Simulation summary

At the r2SCAN+rVV10 level, a neutral Te vacancy in rock-salt PbTe (Fm-3m) (Te-rich) shows an energy of formation of 2.4 eV.
At the r2SCAN level, a neutral Zn vacancy in AgCuZnSnTe4 (I-4) (Zn-rich) shows an energy of formation of 1.5 eV.
According to r2SCAN+rVV10, a neutral V_Bi center in CsBi5Te8 (C2/m, #12) (Bi-rich) has an energy of formation of 2.2 eV.
According to r2SCAN+rVV10, a neutral In vacancy in tetragonal TlInTe2 (I4/mcm) (In-rich) has an energy of formation of 2.8 eV.